DFT results

Compound	Symmetry	Theory	V/N [Å3/atom]
Ni2Sc2O5	P-3m1	r2SCAN+U	11.3
Cd4AlPTe4	No. 4	r2SCAN+rVV10	31.5